Calculated properties

rhombohedral CaCN₂(011̄2) with a cubic YP(100) overlayer
functional: r2SCAN+rVV10 with HSE06 band edges
remark: this method failed a lab check: a barrier's change between two metals on one substrate
n-type SBH: 2.43 eV
p-type SBH: 2.42 eV

perovskite CaSnO₃(010) on tetragonal HfO₂(001)
functional: r2SCAN+rVV10
work per unit area to separate the interface into two free surfaces: 1.81 J m⁻²
shortest interatomic distance across the interface: 1.99 Å
dipole-induced potential shift at the interface: -1.02 eV

tetragonal Zr₉S₂(001) on chalcopyrite AgInTe₂(001)
functional: r2SCAN+rVV10
remark: this method failed a lab check: work of separation
work per unit area to separate the interface into two free surfaces: 2.96 J m⁻²

trigonal BaMg₂Sb₂(0001) with a fcc Th(111) overlayer
functional: r2SCAN+rVV10 with HSE06 band edges
remark: this method failed a lab check: a barrier's change between two metals on one substrate
n-type SBH: 0.187 eV
p-type SBH: 0.979 eV

cubic BaTe(100) on trigonal SiO₂(101̄1), fit 2
functional: r2SCAN+rVV10
shortest interatomic distance across the interface: 2.36 Å

Ag contact on Si(100)
functional: r2SCAN with HSE06 band edges
n-type SBH: 0.666 eV
p-type SBH: 0.453 eV
measured: Ag on Si: Schottky barrier for electrons = 0.78 eV (300 K), Schottky barrier for holes = 0.54 eV (300 K, typical value, clean interface, zero field)

Fm-3m YH2(111) on R-3c Ga2O3(0001)
functional: r2SCAN+rVV10
shortest interatomic distance across the interface: 2.40 Å
dipole-induced potential shift at the interface: -0.474 eV

ilmenite-type CaSnO₃(0001) on tetragonal La₂Pd₂O₅(110)
functional: r2SCAN+rVV10
work per unit area to separate the interface into two free surfaces: 1.46 J m⁻²
shortest interatomic distance across the interface: 2.25 Å
dipole-induced potential shift at the interface: -1.85 eV

monoclinic Zn₃Mo₂O₉(001)/pyrochlore Ca₂Ta₂O₇(100) heterojunction
functional: r2SCAN+rVV10 with HSE06 band edges
ΔE_v (film relative to the substrate): -0.649 eV
ΔE_c (film relative to the substrate): 0.0439 eV

SrGe contact on SiGe(110)
functional: r²SCAN
interfacial energy σ: 0.619 J m⁻²

L12 HfIr₃(110) on perovskite GdScO₃(100)
functional: r2SCAN+rVV10
remark: this method failed a lab check: work of separation
work per unit area to separate the interface into two free surfaces: 2.34 J m⁻²

hexagonal NbSe₂(0001) on orthorhombic LiC(011), fit 3
functional: r2SCAN+rVV10
shortest interatomic distance across the interface: 2.84 Å
dipole-induced potential shift at the interface: 0.668 eV